With r2SCAN+D4, we obtain for Zr5As2Te4 in R-3m a bulk elastic modulus of 54 GPa.
With r2SCAN+U, we obtain for KBaGdMo3O12 in C2, No. 5 a volume of 15.1 Å3/atom.